BaHgF6 (space group R-3m) by r²SCAN => absolute value of eQV_zz/h at the mercury nucleus 75.2 MHz, max. NQR freq. (Hg) 37.6 MHz
FeTaSc2 (space group P4mm) by r2SCAN + spin-orbit coupling => orbital contribution to the Ta magnetic moment with spins oriented along the c axis -0.050 Bohr magnetons, local orbital moment on Ta for spin quantisation along the a axis -0.016 Bohr magnetons
YbIrF7 (space group P21) by r²SCAN => EFG Vzz (Ir) -37.8 ×10²¹ V/m², ηQ(Ir) 0.08, absolute value of eQV_zz/h at the iridium nucleus 746 MHz, max. NQR freq. (Ir) 374 MHz
IrInSc2O8 (space group Cmmm), 193Ir nuclear gamma resonance (NGR) spectrum by r²SCAN => Ir quadrupole splitting -2.42 mm/s, EFG Vzz (Ir) -15.7 ×10²¹ V/m², ηQ(Ir) 0.14